Compound  Case  Method  Remark  Result
fluorinated monoclinic HfO2(-111), with 18.3 F per nm²  F atom (bonded to H, and to Hf of the surface; donating an H bond to F) of intact adsorbed HF, coverage 0.76 per nm²  HSE06 ΔSCF on r²SCAN+rVV10 geometries  not checked against measurements; the surface is metastable, as it has a lower form; a bond of the surface opens  core-level F 1s binding-energy shift (relative to F bonded to H in gaseous HF) -0.62 eV
(2×2)-O/Ru(0001) (0.25 ML, hcp hollow)  F atom (bonded to 2 Ru of the surface) of reacted hexafluorobutadiene (split into F (on Ru) and C4F5 (on O and Ru)), coverage 0.99 per nm²  r²SCAN ΔSCF on r²SCAN+rVV10 geometries  not checked against measurements; other products may be lower  core-level F 1s binding-energy shift (relative to F bonded to C in gaseous C4F6, F-C 1.31 Å, after adding the adsorbate-free surface's work function) -6.69 eV; initial-state part of the F 1s shift (relative to F bonded to C in gaseous C4F6, F-C 1.31 Å, after adding the adsorbate-free surface's work function) -2.48 eV; final-state (screening) part of the F 1s shift (relative to F bonded to C in gaseous C4F6, F-C 1.31 Å, after adding the adsorbate-free surface's work function) -4.21 eV
bare Si(111), with adatoms and rest atoms (2×2)  F atom (bonded to Si of the surface) of reacted HF (split into F (on Si) and H (on Si)), coverage 0.65 per nm²  PBEsol ΔSCF on r²SCAN+rVV10 geometries  not checked against measurements; the real surface's full reconstruction is left out; other products may be lower  core-level F 1s binding-energy shift (relative to F bonded to H in gaseous HF) -3.73 eV
hydroxylated α-cristobalite SiO₂(101) (single silanols, 4.9 OH/nm²)  F atom (in CH3F4W; bonded to W; accepting an H bond from O; one of 4 alike) of the adsorbed product of the step O-WF5* + AlMe3 → O-WMeF4* + AlMe2F (earlier: WF6 binds at O-H and loses F as HF), coverage 0.61 per nm²  PBEsol ΔSCF on r²SCAN+rVV10 geometries  not checked against measurements; the product may have lower forms  core-level F 1s binding-energy shift (relative to F bonded to W in gaseous WF6) -2.09 eV